Computed values

| crystal | symmetry | case | theory | remark | result |
|---|---|---|---|---|---|
| clean (0001) surface of cobalt | - | HfCl4 adsorbed on a full inhibitor layer of butanethiol (bound by BuSH → C4H9S* + ½ H2; 6.1 per nm²), 1.47 nm² surface unit cell, gas-phase pressure of 10 Pa | transition-state theory on rev-vdW-DF2//r²SCAN+rVV10 | not checked against measurements; with estimated vibrations | log10 of the equilibrium fractional coverage by the intact molecule at 250 °C, ignoring reactions -11.0 |
| surface reaction CH3NH_ads → CH3_ads + NH_ads over Mo(111) | - | - | harmonic transition-state theory on optB88-vdW//rev-vdW-DF2 | the same calculation in rev-vdW-DF2 missed its lab check on barriers | log10 k_f(200 °C) in s⁻¹ -2.4; log10 k_f(300 °C) in s⁻¹ 0.3; log10 k_f(400 °C) in s⁻¹ 2.3; log10(k_rev/s⁻¹) at 300 °C, per site at unit coverages -5.2 |
| wz-ZnO | - | (0001) layer biaxially strained by 0% | DFT-LDA | not checked against measurements | cell parameter a 3.188 Å; c lattice parameter 5.153 Å |
| freestanding (111)-oriented cubic Fm-3m HfO2 thin film with a thickness of 3 cation layers | - | clean surface, symmetry-constrained | HSE06 on r²SCAN+rVV10 geometries | not checked against measurements | energy of the parent bulk crystal relative to the bulk monoclinic (P21/c) phase 237.2 meV per cation |
| TiN (100), bare | - | reaction Mo(NtBu)2(NMe2)2 → Mo(NtBu)2(NMe2)* + NMe2* (Mo(NtBu)2(NMe2)2 = bis(tert-butylimido)bis(dimethylamido)molybdenum) at a full inhibitor layer of acetic acid (bound by AcOH → C2H3O2* + ½ H2; 5.6 per nm²), less one molecule per cell,, 1.78 nm² surface unit cell, gas-phase pressure of 10 Pa | transition-state theory on rev-vdW-DF2//r²SCAN+rVV10 | not checked against measurements; a structure isn't fully relaxed; from a constrained structure, not a true saddle; the product can fall back, so it assumes a further step that takes 1 s; with estimated vibrations | log10 of the net rate per site in s⁻¹ at 150 °C, ignoring competing reactions -23.8; log10 of the net rate per site in s⁻¹ at 250 °C, ignoring competing reactions -22.9; log10 of the net rate per site in s⁻¹ at 350 °C, ignoring competing reactions -22.3 |
| zinc-blende Si0.5Ge0.5 | F-43m | V(Si)-H(i), an ordered alloy, charge -1, spin 1, about C3v symmetry, nucleus: Si with 4 Ge at 2.40 Å, 2.4 Å from the atom with the most spin, mean of 3 alike | DD-PBE0 on HSE06 geometries | - | ∫(ρ↑ − ρ↓) dV over the atom's Voronoi cell 0.028 electrons |
| F on O's site in amorphous InGaZnO4 of low density (4.75 g/cm³) | - | at an O site originally bonded to Ga at 1.88 Å, In at 2.10 Å, In at 2.22 Å, Zn at 2.47 Å | HSE06 hybrid DFT | a learned potential made the glass; not checked against measurements; one site in one model; may include the glass's own relaxation | trap depth E_c − E_t (+1/-1) -0.35 eV |
| otherwise H-covered Si(001)-2×1 with rebonded SB steps | - | reaction SiH2Cl2(g) → SiHCl2* + H* (dissociative adsorption) at two neighbouring rebonded atoms at a step's foot (bare Si and bare Si), 4.73 nm² cell | rev-vdW-DF2//r²SCAN+rVV10 | r2SCAN+rVV10 missed its lab check on barriers; a barrierless path may exist | activation barrier relative to the adsorbed state -0.08 eV; transition-state energy relative to the separated reactants -0.48 eV; ΔE‡_rev 2.17 eV; effective energy barrier (largest climb from any state to any later state on the path) 0.00 eV |
| MgCp2 adsorbed on AlN(0001), with NH2 on three in four of the top Al atoms and NH3 on the rest | - | 1.00 intact molecules per nm² | r²SCAN+rVV10 | the slab has an unscreened polarization field | nearest nonbonded approach of adsorbate H to surface N 2.62 Å; largest change in Mg–C bond distance upon adsorption 0.013 Å |
| beta-Si3N4 | P6_3/m | V(Si) center, charge -1, spin 1/2, about C1 symmetry, nucleus: Si with 4 N at 1.69 to 1.75 Å, 1.69 Å from the atom with the most spin | DD-PBE0 on HSE06 geometries | the isotropic part lacks core polarization | ²⁹Si isotropic hyperfine coupling constant 27.6 MHz; anisotropic ²⁹Si hyperfine constant b (A∥ = a + 2b) -1.59 MHz |
| In-Ga-Zn oxide (amorphous, 4:1:1 metal atomic ratio) | - | O atom (neighbours Ga at 1.88 Å (which has 4 O), In at 2.10 Å (5 O), In at 2.11 Å (4 O); 2.62 Å from the defect) at an O vacancy (charge 0; the missing O was bonded to 4 In; nearest metals In at 1.7 Å, In at 1.9 Å, In at 2.4 Å, In at 2.7 Å and In at 3.5 Å) | LAK ΔSCF on r²SCAN geometries | not checked against measurements; a learned potential made the glass | O 1s BE shift vs. mean O BE of the defect-free film 0.46 eV |
| the Σ9 (114)[1-10] symmetric tilt grain boundary in rock-salt TiC | - | - | RPBE | not checked against measurements | GB energy 1.528 J/m^2 |
| Si dangling bond (backed by two N and one O) with added SH near the interface of Si4O5N2 on Si(001) | - | 1.9 Å into the a-Si4O5N2 from interface 1 | HISS | one site in one model; the site was built around H, so may be tight; a lower structure may be missing; not checked against measurements | energy released on binding a free SH radical (positive if bound), charge 0 throughout 3.41 eV; binding energy (positive if bound) relative to a free SH radical (Fermi level at the VBM of Si) 2.12 eV; binding energy (positive if bound) relative to a free SH radical (Fermi level at mid-gap of Si) 2.83 eV; binding energy (positive if bound) relative to a free SH radical (Fermi level at the CBM of Si) 3.41 eV |
| In-Ga-Zn oxide (amorphous, 4:2:3 metal atomic ratio) | - | O atom (of a hydroxyl; neighbours Ga at 1.93 Å (which has 4 O), In at 2.28 Å (6 O); H at 1.010 Å; 1.01 Å from the defect) at interstitial H (charge +1; as a hydroxyl; nearest metals Ga at 2.4 Å, In at 2.7 Å, Ga at 2.8 Å, In at 2.8 Å and In at 2.8 Å) | r2SCAN meta-GGA | not checked against measurements; a learned potential made the glass; without the cell's charged background, about 0.2 eV higher per unit of positive charge; with the core hole its sign may differ | O 1s binding energy shift in the initial-state approximation, relative to the O mean in the pristine film 0.93 eV; O 1s BE shift (initial state only, same atom, defective minus pristine) 1.05 eV |
| 4H-SiC | - | B(Si) center, 4H phase, 1×10²⁰ cm⁻³ defects on Si h sites, charge state -1, without free-carrier scattering, orientationally averaged | PBEsol (partly with r²SCAN force constants) + T-matrix and Boltzmann transport | the same calculation in r2SCAN missed its lab check on dopants that give free carriers; the defect's scattering is probably a little low | lattice thermal conductivity reduction at 300 K 16 %; 300 K thermal resistivity rise due to defects 0.45 m K/kW |
| gaseous AlBrI | - | name: bromoiodoaluminium | ωB97X-D3(BJ) | - | Al–Br distance 2.257 Å; Al–I distance 2.460 Å; angle between the Al–Br and Al–I bonds 118 ° |
| gaseous SbH3⁺ | - | doublet, cation of: antimony trihydride | ωB97X-D3(BJ) | - | Hirshfeld charge of the antimony atom 0.79 e; Hirshfeld charge on each H atom 0.07 e; Hirshfeld spin population on the Sb atom 0.84; Hirshfeld spin population ρ_spin of each H 0.05 |
| GaN | P6_3mc | ordered alloy with In substituting for 1 of 6 Ga atoms, B4 parent lattice, cell formula Ga5InN6, cell symmetry P31m, total charge 0, shear plane (10-10), shear direction [-12-10], all other stresses zero | r2SCAN meta-GGA | on a k-mesh that may miss the band edges | calculated bandgap E_g under 0% shear deformation (lowest empty minus highest filled level, zero when the guest atom adds free electrons or holes) 1.76 eV; calculated bandgap E_g under 1.4% shear deformation (lowest empty minus highest filled level, zero when the guest atom adds free electrons or holes) 1.72 eV; calculated bandgap E_g under 3.5% shear deformation (lowest empty minus highest filled level, zero when the guest atom adds free electrons or holes) 1.66 eV; calculated bandgap E_g under 7% shear deformation (lowest empty minus highest filled level, zero when the guest atom adds free electrons or holes) 1.55 eV; calculated bandgap E_g under 10.5% shear deformation (lowest empty minus highest filled level, zero when the guest atom adds free electrons or holes) 1.44 eV; calculated bandgap E_g under 14% shear deformation (lowest empty minus highest filled level, zero when the guest atom adds free electrons or holes) 1.34 eV |
| AbA-BcB stacking configuration of an R-type MoSe2-on-WSe2 bilayer | - | stacking read from the bottom up, capitals denote anions, lattice-matched by strain, electrostatically doped in a symmetric double-gate geometry, carrier temperature 300 K, ions clamped | r²SCAN+rVV10 | not checked against measurements | fraction of carriers in layer 1 from the bottom at an electron density of 0.3×10¹³ cm⁻² 0.03; fraction of carriers in layer 2 from the bottom at an electron density of 0.3×10¹³ cm⁻² 0.97; fraction of carriers in layer 1 from the bottom at an electron density of 1×10¹³ cm⁻² 0.07; fraction of carriers in layer 2 from the bottom at an electron density of 1×10¹³ cm⁻² 0.93; fraction of carriers in layer 1 from the bottom at an electron density of 3×10¹³ cm⁻² 0.22; fraction of carriers in layer 2 from the bottom at an electron density of 3×10¹³ cm⁻² 0.78 |
| pyridine adsorbed on amorphous SiO2 with 4.1 Si-CH3 per nm² | - | coverage 0.69 per nm², intact | RPA+rSE@PBEsol//r²SCAN+rVV10 | not checked against measurements; one small patch, and a learned potential made the glass | E_ad (negative values indicate attraction to the surface) -0.55 eV |
| Li2CdPb | F-43m | r2SCAN structure | LAK | the lattice has imaginary phonons at 295 K in one or more functionals | G/A (ballistic) across (001) 0.140 ×10¹⁵ S/m²; G/A (ballistic) across (110) 0.138 ×10¹⁵ S/m²; G/A (ballistic) across (111) 0.137 ×10¹⁵ S/m² |
| MgAl2O4 spinel | Fd-3m | C on Mg's site, with the pure elements as reservoirs | r²SCAN with HSE06 band edges | not checked against measurements | energy of defect formation with the Fermi level at the gap centre 7.90 eV; energetically most favorable charge state, Fermi level halfway between VBM and CBM 2 e |
| the gas-phase reaction Si(CH3)3(OCH(CH2N(CH3)2)(CH3)) → CH3CHCHN(CH3)CH3 + Si(CH3)3(OH) | - | - | RPBE//PBE0-D3(BJ) | the same calculation in ωB97M-V missed its lab check on main-group barriers | ΔH‡ at 298 K for one step 206.5 kJ mol⁻¹ |
| amorphous HfO2 between TiN(001) electrodes with 5.2 more O per nm² | - | Ti atom (bonded to 5 N at 2.05 to 2.13 Å; 2.2 Å from the defect's centre; 2.0 Å into the electrode from the electrode's outer plane) at an N vacancy (4.3 Å into the electrode from the electrode's outer plane) in a stack | r2SCAN meta-GGA | one small model of the interface; the stack has a lower, rebuilt form; includes a wider rearrangement of the stack | ground-state atoms-in-molecules (AIM) charge on Ti 1.66 e |
| polar orthorhombic Hf0.5Zr0.5O2 (No. 29) with 3.12% of the anions replaced by N and 1.56% of the O sites vacant to balance charge | - | (001) film, +2% biaxial strain, one Hf16Zr16O61N2 SQS | r²SCAN+rVV10 | - | effective coordination number of hafnium 6.6; average bond length l_av of Hf 2.146 Å; effective coordination number of zirconium 6.5; average bond length l_av of Zr 2.156 Å; effective coordination number of oxygen 3.4; average bond length l_av of O 2.151 Å |
| reaction BOCl(g) → BCl(g) + O(g) | - | - | PBE0-D3(BJ)//ωB97X-D3(BJ) | not checked against measurements | BDE(0 K) 8.24 eV |
| OH adsorbed on bare Pd(111) | - | coverage 0.95 per nm², intact | vdW-DF2 | - | minimum O-Pd distance between adsorbate O and surface Pd 2.21 Å |
| CH3O adsorbed on Ni-terminated δ-Ni2Si(100) (axes b < a < c) | - | - | optB88-vdW//rev-vdW-DF2 | the same calculation in rev-vdW-DF2 missed its lab check | formation energy E_f with respect to gaseous CH4, H2O and H2 0.23 eV |
| aqueous cleavage of the Si-O bond of SiF3-OB(OH)3⁻ (a cluster model of borosilicate glass) by water | - | associative pathway in pure water, 3 extra explicit H2O | LC-ωPBE-D3(BJ)/SMD//B3LYP-D4 | this method missed its lab check; no saddle was found, so a constrained structure stands in for it | ΔG_TS4 relative to the sum of the isolated reactants (Si-O scission, T = 25 °C) 24.1 kJ mol⁻¹ |
| gaseous WF5(OH) | - | name: pentafluoro(hydroxo)tungsten | binary-encounter-Bethe (BEB) theory on Hartree-Fock orbitals with an ωB97M-V threshold | not checked against measurements; Hartree-Fock's electronic state may differ from DFT's | total electron ionization cross section at 200 eV 8.74 Å²; total electron ionization cross section at 500 eV 5.93 Å²; total electron ionization cross section at 1000 eV 3.81 Å² |
| cubic SrTiO3 | - | In(Sr) center | r2SCAN meta-GGA | - | Q_Bader(In), q = +1 1.95 e; Q_Bader(In), q = -1 0.83 e |
| a-Al2O3 with F coverage of 7.2 nm⁻² | - | surface Al atom (bonded to F and 3 O; 1.6 Å below the adsorbate-free surface's top heavy atom) beside intact adsorbed HCl, adsorbate coverage of 0.90 per nm² | r²SCAN ΔSCF on r²SCAN+rVV10 geometries | its lab check passed, but had no case like this; one small patch, and a learned potential made the glass; the surface is metastable, as it has a lower form; its calibration, in a metal, may not carry over; a bond of the surface opens | E_B(Al 2p3/2) (adsorbate-free surface E_vac = 0, calibrated to one experimental line) 81.02 eV |